Calculated properties

| crystal | space group | theory | directionally averaged hole effective mass (harmonic mean) [m₀] | total energy with respect to the I-42m-ordered phase [meV/atom] |
|---|---|---|---|---|
| Tl2InSbS4 | P-42c | GGA-PBE | 0.634 | -0.068 |